Simulation summary

antifluorite Mg2Ge in Fm-3m, Ru substituting for Mg, 1 in 32; PBEsol+DMFT; largest local d moment surviving at long times in the paramagnet 0.952 μB; maximum instantaneous local moment of a d shell 1.657 μB
SrNiO3 in Pm-3m, Zn substituting for Ni, 1 in 8; PBEsol+DMFT; largest local d moment surviving at long times in the paramagnet 0.100 μB; maximum instantaneous local moment of a d shell 1.213 μB